Computed values

Calculations on Rb2LuSi4O10F (P21/m, No. 11) with r²SCAN yield a n(Si 3p) per atom summed over filled states of 0.9, a silicon 3p band centre (filled states only, valence band top at zero) of -4.55 eV, a n(O 2p) per atom summed over filled states of 5.2, an oxygen 2p band centre (filled states only, valence band top at zero) of -2.57 eV, a n(F 2p) per atom summed over filled states of 5.6 and a fluorine 2p band centre (filled states only, valence band top at zero) of -3.17 eV.
Calculations on MgCoO3 (P-1, No. 2) with r²SCAN+U shifted to the HSE06 gap yield a refractive index at 589 nm at 62° to the c axis of 2.50, a refractive index at 589 nm at 30° to the c axis of 2.77 and a refractive index at 589 nm in a direction 24° from the a axis of 2.84.
With r²SCAN with spin–orbit coupling, we obtain for C13H11NO5 (P-1, No. 2) a valence-band spin splitting Δ_v of 0.00 meV, a valence-band spin-splitting coefficient α of 0.00 eV Å, a spin-orbit-induced spin splitting in the conduction band of 0.00 meV and a conduction-band spin-splitting constant α of 0.00 eV Å.
Calculations on LiTlCdTe2 (C2/m) with r²SCAN+rVV10 yield an EFG V_zz (Li) of 0.035 ×10²¹ V/m², a Li-site field-gradient asymmetry parameter of 0.80, an unsigned quadrupole coupling constant (QCC) of Li of 0.033 MHz, a highest nuclear quadrupole resonance frequency of lithium of 0.018 MHz, an EFG V_zz (Tl) of 2.96 ×10²¹ V/m² and a Tl-site field-gradient asymmetry parameter of 0.91.